formula & theory & remark & E_sub (Mo replacing W, solid Mo and W as references) [eV] & ΔE_seg (this site minus the equivalent site at 4.4 Å depth) [eV] \\
\hline
one Mo atom filling a monovacancy 2.2 Å beneath the W(110) surface & BEEF-vdW on rescaled rev-vdW-DF2 geometries & the same calculation in rev-vdW-DF2 missed its lab check on pure metals & -0.04 & -0.01 \\